Simulation summary

At the PBEsol level, CoFeNiPt in Pmmm shows a density of states within about 0.2 eV of the Fermi level of 0.757 states/eV per atom, a mean Fermi velocity of 3.553 10⁵ m/s, a spin polarisation near the Fermi level of -49.76 % and a largest spin moment on one atom of 2.908 μB.
According to PBEsol, MoNbP4Ta2 in Pm has a density of states within about 0.2 eV of the Fermi level of 0.327 states/eV per atom.